Computed values

Crystal  Space group  System  Method  DOS within ~0.2 eV of E_F [states/eV per atom]  Maximum local spin moment [μB]
Sr3Co2O4Cl2  I4/mmm  (101) surface, 7.6 Å film  r²SCAN  0.069  2.395